Compound; Case; Theory; Remark; Result
4H-silicon carbide; (Al_Si + P_C) complex, 4H polytype, charge 0, on the C site with 4 Si at 1.89 Å and the Si site with 4 C at 1.88 to 1.89 Å, atom: P with 3 Si at 2.13 Å and 1 Al at 2.23 Å, part of the defect; PBEsol ΔSCF on r2SCAN geometries; such values missed their lab check, which had only other elements; P 2p core-level binding energy shift relative to substitutional P on the Si site in charge state +1 -3.67 eV
3C-gallium(III) phosphide; (Cd_Ga + V_Ga) complex, charge -2, atom: P with 2 Ga at 2.39 to 2.40 Å, 1 P at 2.45 Å and 1 Cd at 2.76 Å, 1.7 Å from the defect; PBEsol ΔSCF on r2SCAN geometries; "such values missed their lab check, which had only other elements; one k-point can split like atoms by about 0.3 eV; less sure, as charge may have moved towards the hole"; P 2p core-level binding energy shift from the defect-free crystal -0.40 eV